First-principles data

Q: What does RPA@r2SCAN give for Ti3Ru (P4/mmm, No. 123)?
A: The ΔE (vs. Immm phase) is 36.84 meV per atom.

Task: estimate the r2SCAN+rVV10 result for Pb3Zn2Se5 (R3m, No. 160).
Answer: atomic volume 27.1 Å^3/atom

Task: estimate the r2SCAN+D3(BJ) result for Pt3SSe2Te3 (P3m1, No. 156) (+1% [1-100] uniaxial strain).
Answer: theoretical band gap 0.00 eV

Q: What does PET-OMAD-S (machine-learned potential) give for SnHfSi2O8 (P2/m)?
A: The compression modulus is 244 GPa.

Q: What does hybrid DFT (HSE06) give for MgZn5 (P-62m) (remark: doubtful)?
A: The density of states within about 0.2 eV of the Fermi energy is 0.255 states/eV per atom.

Task: estimate the DFT (r2SCAN) result for Ca10CuAg (I4/mmm).
Answer: density of states within about 0.4 eV of the Fermi energy 0.974 states/eV per atom, highest phonon frequency at q = 0 for the cell used in the calculation 180.8 cm^-1 and formation energy referenced to the P4/mmm phases of Ca5Ag and Ca5Cu 2.149 meV per atom

Task: estimate the DFT (r2SCAN) result for TaNb3AsP3 (Pmm2, No. 25).
Answer: unit-cell edge length a 3.354 Å, lattice constant b 3.374 Å, lattice constant c 11.53 Å, density ρ 7.989 g/cm^3 and mean NN distance 2.545 Å

Task: estimate the DFT (r2SCAN) result for YZr2Pt2Rh (I4mm, No. 107).
Answer: atomic volume 19.4 Å^3/atom